First-principles data

We ran r2SCAN+rVV10//rev-vdW-DF2 on the dissociation of adsorbed NH into adsorbed H and N on Rh(100) (remark: not checked against measurements) and found that its reaction energy with each species adsorbed separately is 0.18 eV.

We ran optB88-vdW//rev-vdW-DF2 on the elementary step *CH<sub>3</sub>CH<sub>2</sub>OH → *CH<sub>2</sub>CH<sub>2</sub>OH + *H on Ir(111) in the presence of 1.9 adsorbed MeCp per nm² (1.61 nm² cell) (remark: not checked against measurements) and found that its reaction energy with each species adsorbed separately is -0.05 eV.

We ran r2SCAN+rVV10//rev-vdW-DF2 on CHOH* dissociation to HCO* + H* on the HfN(100) surface exposing both Hf and N (remark: not checked against measurements) and found that its reaction energy with each species adsorbed separately is -1.54 eV.

We ran HSE06-D3(BJ)//r2SCAN+rVV10 on the reaction Al-O-H* + SiMe3(NMe2) → Al-O-SiMe3* + HNMe2 (next cycle's ligand exchange; following O-H* + AlMe3 → O-AlMe2* + CH4 and then O-AlMe2* + H2O → O-AlMe(OH)* + CH4 and then O-AlMe(OH)* + H2O → O-Al(OH)2* + CH4; the grafted Al is bonded to one O and one OH of the surface) on OH-terminated α-cristobalite SiO<sub>2</sub>(101) with 4.9 OH nm⁻² as single silanols (1.63 nm² cell) (remark: not checked against measurements; the starting surface has a lower form) and found that its ΔE from infinitely separated reactants to infinitely separated products is -0.90 eV, its energy of reaction ΔE<sub>r</sub> at the most favourable site studied (reactants and products both separated) is -1.02 eV, its relative energy of the adsorbed product state before desorption (separated reactants = 0) is -1.11 eV and its volatile by-product desorption energy is 0.21 eV.